Calculated properties

Compound, System, Method, Remark, Result
(10-12) twin boundary in WC-type TaN with interstitial F, solute coverage of one atom per 0.69 nm², r2SCAN, not checked against measurements, "free-surface minus interface segregation energy per solute atom (Rice-Wang, negative = embrittling), with the most stable site on either fracture surface -3.22 eV; ΔW_sep (solute at its lowest-energy fracture-surface site) -0.75 J m-2; free-surface segregation energy ΔE_seg^FS in TaN, relative to the solute on an interstitial bulk site, for the most stable site on either fracture surface (negative = segregation favored) -6.61 eV"
Mn substituting for Co at the symmetric Σ3 [1-10] tilt grain boundary with (112) boundary plane in fluorite CoSi2, solute coverage of one atom per 1.04 nm², PBEsol, not checked against measurements; the fracture surfaces are metastable, "Rice-Wang change in cleavage work per impurity atom (negative when embrittling), impurity left in place on cleavage -0.05 eV"
Cu_Si substitutional defect at the coincidence-site interface of tetragonal-phase WSi2(110) and Ti-terminated TiN(111), "interfacial solute density of one atom per 0.71 nm², 4:9 surface cells in coincidence at 0.2°, TiN side strained by 1.2% and 0.4%", r2SCAN, "this method missed its lab check; an idealized interface, with no sites tried inside the TiN; the conductor would break within itself first", "Rice-Wang change in work of separation per solute atom, solute on the WSi2 fracture surface (negative if embrittling) -0.40 eV; areal change in work of separation caused by the solute (negative if embrittling), solute on the WSi2 fracture surface -0.09 J m-2"
Sb impurity at the bcc-Mo Σ13(510)[001] STGB, solute coverage of one atom per 0.76 nm², r2SCAN, only its sign was checked against measurements, "free-surface minus interface segregation energy per solute atom (Rice-Wang, negative = embrittling), with the most stable site on either fracture surface -2.41 eV; ΔW_sep (solute at its lowest-energy fracture-surface site) -0.51 J m-2"
S-for-Si substitutional defect at the coincidence heterointerface between C54 TiSi2(001) and N-terminated wurtzite AlN(000-1), "1 solute atom/0.79 nm², supercell matching 4:9 surface cells, rotation θ = 0.1°, ε(AlN) = 2.5%, 1.9%, with a < b < c", r2SCAN, "this method missed its lab check; an idealized interface, with no sites tried inside the AlN; may depend strongly on the coverage; the conductor would break within itself first; the fracture surfaces are metastable", "Rice-Wang change in work of separation per solute atom, solute on the TiSi2 fracture surface (negative if embrittling) -1.57 eV; areal change in work of separation caused by the solute (negative if embrittling), solute on the TiSi2 fracture surface -0.32 J m-2"
Ti-substituted Si site at the tetragonal MoSi2(110)–β-Si3N4(0001) coincidence-lattice interface, "interfacial solute density of one atom per 0.53 nm², 3:1 surface cells in coincidence at 29.9°, Si3N4 side strained by 3.1% and 2.8%", PBEsol, "the same calculation in r2SCAN missed its lab check; an idealized interface, with no sites tried inside the Si3N4; the fracture surfaces are metastable; includes a transfer of charge that parted faces wouldn't have", "Rice-Wang change in work of separation per solute atom, solute on the Si3N4 fracture surface (negative if embrittling) 0.93 eV"
interstitial C at the coincidence interface of Si-terminated CoSi2(111) with β-Si3N4(0001), "interfacial solute density of one atom per 0.49 nm², 4:1 surface cells in coincidence at 0°, Si3N4 side strained by -1.2% and -1.2%", r2SCAN, "this method missed its lab check; an idealized interface, with no sites tried inside the Si3N4; it's nearly two separate defects in one place; depends on the coverage, as the cell is narrow; the fracture surfaces are metastable; holds only for this coverage, as the guest rebuilds the face; includes a transfer of charge that parted faces wouldn't have", "Rice-Wang change in work of separation per solute atom, solute on the Si3N4 fracture surface (negative if embrittling) -1.00 eV; areal change in work of separation caused by the solute (negative if embrittling), solute on the Si3N4 fracture surface -0.33 J m-2"
P_Sc substitutional defect at the Al3Sc(111)/Ru(0001) coincidence-lattice interface, "solute coverage 1 atom per 0.87 nm², 3:13 coincidence cell, 16.1° rotation, Ru strained 2.7% and 2.7%", RPBE, "the same calculation in r2SCAN missed its lab check; an idealized interface, with no sites tried inside the Ru; the conductor would break within itself first", "effect of solute on work of separation, per solute atom, Rice-Wang (positive = cohesion-enhancing, negative = embrittling), Ru-side fracture surface carrying the solute -0.57 eV"
substitutional Ti on Ni sites at the NiAl(110)/3C-SiC(111) interface (Si-terminated SiC), "interfacial solute density of one atom per 1.16 nm², 10:14 surface cells in coincidence at 10.9°, SiC side strained by 1.4% and -0.6%", PBEsol, "the same calculation in r2SCAN missed its lab check; an idealized interface, with no sites tried inside the SiC", "Rice-Wang change in work of separation per solute atom, solute on the NiAl fracture surface (negative if embrittling) 1.51 eV"
Mo at the coincidence interface of Rh(111) with Si-terminated 3C-SiC(111), "one solute atom per 0.75 nm², matched at 4:3 surface cells, rotated by 30°, SiC strained by 0.7% and 0.7%", PBEsol, "the same calculation in r2SCAN missed its lab check; an idealized interface, with no sites tried inside the SiC; the conductor would break within itself first", "effect of solute on work of separation, per solute atom, Rice-Wang (positive = cohesion-enhancing, negative = embrittling), Rh-side fracture surface carrying the solute -0.26 eV"
fcc Cu Σ9 (114)[1-10] symmetrical tilt grain boundary with Zr impurity, solute coverage of one atom per 1.08 nm², RPBE, only its sign in r2SCAN was checked against measurements, "free-surface minus interface segregation energy per solute atom (Rice-Wang, negative = embrittling), with the most stable site on either fracture surface 0.40 eV"
Mo at the coincidence interface of Ir(111) with β-Si3N4(0001), "one solute atom per 1.60 nm², matched at 25:3 surface cells, rotated by 30°, Si3N4 strained by 3.2% and 3.2%", r2SCAN, "this method missed its lab check; an idealized interface, with no sites tried inside the Si3N4; the fracture surfaces are metastable", "effect of solute on work of separation, per solute atom, Rice-Wang (positive = cohesion-enhancing, negative = embrittling), Ir-side fracture surface carrying the solute 0.04 eV; segregation-induced change in ideal work of fracture per unit area, solute ending up on the Ir fracture surface 0.00 J m-2"
Sb at the coincidence interface of Cu(111) with Ta-terminated trigonal Ta2N(0001), "one solute atom per 0.72 nm², matched at 13:9 surface cells, rotated by 13.9°, Ta2N strained by -1.2% and -1.2%", r2SCAN, "this method missed its lab check; an idealized interface, with no sites tried inside the Ta2N; the conductor would break within itself first", "effect of solute on work of separation, per solute atom, Rice-Wang (positive = cohesion-enhancing, negative = embrittling), Cu-side fracture surface carrying the solute -1.67 eV; segregation-induced change in ideal work of fracture per unit area, solute ending up on the Cu fracture surface -0.37 J m-2"
P substituting for Ni at the coincidence interface of NiAl(110) with N-terminated wurtzite AlN(000-1), "one solute atom per 0.93 nm², matched at 8:11 surface cells, rotated by 12.4°, AlN strained by 3.7% and -2.7%", PBEsol, "the same calculation in r2SCAN missed its lab check; an idealized interface, with no sites tried inside the AlN; the conductor would break within itself first", "Rice-Wang change in work of separation per solute atom, solute on the NiAl fracture surface (negative if embrittling) -0.79 eV"
Ru substituting for Ni at the coincidence interface of NiAl(110) with Ru(0001), "one solute atom per 0.93 nm², matched at 8:15 surface cells, rotated by 30°, Ru strained by -0.2% and -2.2%", RPBE, "the same calculation in r2SCAN missed its lab check; an idealized interface, with no sites tried inside the Ru; the conductor would break within itself first", "Rice-Wang change in work of separation per solute atom, solute on the NiAl fracture surface (negative if embrittling) 0.17 eV"
P substituting for Al at the coincidence interface of Al-terminated θ-CuAl2(001) with Ta-terminated WC-type TaN(0001), "one solute atom per 1.08 nm², matched at 3:15 surface cells, rotated by 15°, TaN strained by 0.1% and -3.7%", RPBE, "the same calculation in r2SCAN missed its lab check; an idealized interface, with no sites tried inside the TaN; may depend strongly on the coverage; the conductor would break within itself first; the fracture surfaces are metastable", "Rice-Wang change in work of separation per solute atom, solute on the CuAl2 fracture surface (negative if embrittling) -1.07 eV"
(101) twin boundary in MnP-type NiSi with interstitial O, solute coverage of one atom per 1.01 nm², RPBE, not checked against measurements; the fracture surfaces are metastable, "Rice-Wang change in cleavage work per impurity atom (negative when embrittling), impurity left in place on cleavage -0.42 eV"
titanium substituted for molybdenum at the (103)[010] symmetrical tilt grain boundary in C11b-structured MoSi2, solute coverage of one atom per 0.99 nm², PBEsol, not checked against measurements, "free-surface minus interface segregation energy per solute atom (Rice-Wang, negative = embrittling), with the most stable site on either fracture surface -0.52 eV"
Ca solute atom at a CSL interface of Cu(111) and Ru(0001), "solute coverage 1 atom per 0.72 nm², 13:12 coincidence cell, 16.1° rotation, Ru strained -2.7% and -2.7%", RPBE, "the same calculation in r2SCAN missed its lab check; an idealized interface, with no sites tried inside the Ru; the conductor would break within itself first", "effect of solute on work of separation, per solute atom, Rice-Wang (positive = cohesion-enhancing, negative = embrittling), Ru-side fracture surface carrying the solute -1.90 eV"
Sb solute at the (10-11)[1-210] symmetrical tilt grain boundary in hcp Ru, solute coverage of one atom per 0.66 nm², r2SCAN, only its sign was checked against measurements, "Rice-Wang change in cleavage work per impurity atom (negative when embrittling), impurity left in place on cleavage -2.69 eV; change in ideal work of separation per area, solute remaining where cleavage leaves it -0.66 J m-2"
Mo segregated at the Σ5 (310)[001] symmetric tilt grain boundary in bcc W, solute coverage of one atom per 0.79 nm², RPBE, only its sign in r2SCAN was checked against measurements, "free-surface minus interface segregation energy per solute atom (Rice-Wang, negative = embrittling), with the most stable site on either fracture surface -0.31 eV"
Ti substituting for Al at the coincidence interface of RhAl(110) with O-terminated α-quartz SiO2(0001), "one solute atom per 1.25 nm², matched at 10:6 surface cells, rotated by 0°, SiO2 strained by 0.9% and -1.1%", PBEsol, "the same calculation in r2SCAN missed its lab check; an idealized interface, with no sites tried inside the SiO2; the partner has distorted; the conductor would break within itself first; the fracture surfaces are metastable; the bare oxygen-rich face may have a lower form", "Rice-Wang change in work of separation per solute atom, solute on the RhAl fracture surface (negative if embrittling) 0.50 eV"
Co substituting for Cu at the coincidence interface of Al-terminated θ-CuAl2(001) with Ti(0001), "solute coverage 1 atom per 1.08 nm², 3:15 coincidence cell, 15° rotation, Ti strained 0.1% and -3.6%", r2SCAN, "this method missed its lab check; an idealized interface, with no sites tried inside the Ti; the partner has distorted; the host has moments that may be an artifact; the interface was relaxed in a higher electronic state; the conductor would break within itself first; the fracture surfaces are metastable", "effect of solute on work of separation, per solute atom, Rice-Wang (positive = cohesion-enhancing, negative = embrittling), Ti-side fracture surface carrying the solute 1.89 eV; segregation-induced change in ideal work of fracture per unit area, solute ending up on the Ti fracture surface 0.28 J m-2"
C solute atom at a CSL interface of Cu(111) and Mo(110), "solute coverage 1 atom per 1.11 nm², 10:8 coincidence cell, 5.3° rotation, Mo strained 0.3% and -1.7%", PBEsol, "the same calculation in r2SCAN missed its lab check; an idealized interface, with no sites tried inside the Mo; the conductor would break within itself first", "effect of solute on work of separation, per solute atom, Rice-Wang (positive = cohesion-enhancing, negative = embrittling), Cu-side fracture surface carrying the solute 1.64 eV"